When the activated complex for fluorine diffusion into the (110) face of CoSi₂ terminated by cobalt and silicon (the weakest-bound atom of a 9.9 F atoms/nm² adlayer (8 per cell), others kept on the surface, between its most stable site within 2.15 Å below the surface and that 2.15–4.3 Å deep) is calculated with rev-vdW-DF2 (remark: the layer reconstructs the surface, and other reconstructions may be lower), the vibrational frequency of F in the fixed host (lower of two modes across the path) is 234 cm⁻¹ and the vibrational frequency of F in the fixed host (higher of two modes across the path) is 459 cm⁻¹.
We ran r2SCAN on InAlP₂ (P-4m2) doped with carbon to 6.8×10²⁰ cm⁻³ (6.25% of the indium sites) (ordered alloy, neutral dopants (periodic supercell), pristine r2SCAN lattice, site symmetry Cs, spin-orbit coupling excluded) (remark: not checked against measurements; another form is close in energy, and other methods may prefer it) and found that its shift of the valence band edge on doping (aligned at the host's cores) is 0.030 eV, its spectral weight kept by the valence band edge is 73 %, its share of the valence band edge on C is 0.5 %, its spin splitting of the valence band edge (minority minus majority) is 0.032 eV, its shift of the conduction band edge on doping (aligned at the host's cores) is 0.083 eV and its spectral weight kept by the conduction band edge is 71 %.
When O incorporated on the P sublattice (O(P)) in tetragonal InAlP₂ (P4̄m2, No. 115) is calculated with DD-RSH-CAM (remark: this method missed its lab check), the transition level above valence band (+1/-1) is 1.12 eV and the transition level below conduction band (+1/-1) is 1.25 eV.
When a surface W atom (bonded to 10 W, and to 2 Cl of the adsorbate; 0.1 Å above the adsorbate-free surface's top heavy atom) beside the adsorbed product of the step TiCl2* → TiCl* + Cl* (earlier: TiCl4 dissociates at its bond to Cl, then the fragment gives Cl to the face) on clean W(110) surface (adsorbed at a surface density of 0.88 × 10¹⁴ per cm²) is calculated with r²SCAN ΔSCF on r²SCAN+rVV10 geometries (remark: its lab check passed, but had no case like this; the product may have lower forms), the core-level W 4f7/2 binding energy (from the Fermi level, calibrated to one measured line) is 31.38 eV, the core-level W 4f7/2 binding-energy shift (relative to the substrate's own line) is -0.01 eV, the initial-state part of the W 4f7/2 shift (relative to the substrate's own line) is 0.21 eV and the final-state (screening) part of the W 4f7/2 shift (relative to the substrate's own line) is -0.22 eV.
When Cu on Ga's site in zinc-blende GaAs (F-43m) (net spin 2 μB at charge 0 and 1 μB at charge -1) is calculated with r2SCAN (remark: depends on the cell's size), the mass-weighted displacement ΔQ between the charge states (0/-1) is 1.38 amu^½ Å and the largest displacement of an atom between the charge states (0/-1) is 0.05 Å.
When Ga on Si's site next to Ga on Si's site in zinc-blende SiGe (F-43m) (an ordered alloy, charge -1, spin 1/2, about C2v symmetry, nucleus: Ga with 4 Ge at 2.42 to 2.45 Å, part of the defect, 2.44 Å from the atom with the most spin, mean of 2 alike) is calculated with DD-PBE0 on HSE06 geometries (remark: the cell is far too small for this state; the isotropic part lacks core polarization), the isotropic ⁶⁹Ga hyperfine coupling a is -12.9 MHz and the axial ⁶⁹Ga hyperfine coupling b (A∥ = a + 2b) is 15.8 MHz.
We ran r²SCAN+rVV10 on the reaction SiH2(g) + H* → SiH3* (insertion in a surface bond) at a surface Si atom on H-saturated 3C-SiC(001) (2×1) surface (1.52 nm² surface cell) (remark: not checked against measurements; no saddle was found; the barrier from the intact adsorbed state is unknown) and found that its activation barrier (from the start of the path) is 0.00 eV.
When Nb incorporated on the Al sublattice (Nb(Al)) in corundum (aluminium oxide) (charge -1, spin 3/2, about C3 symmetry, nucleus: Nb with 6 O at 2.11 to 2.16 Å, part of the defect and with the most spin) is calculated with DD-PBE0 on HSE06 geometries, the net spin on the atom (in its Voronoi cell) is 2.208 electrons.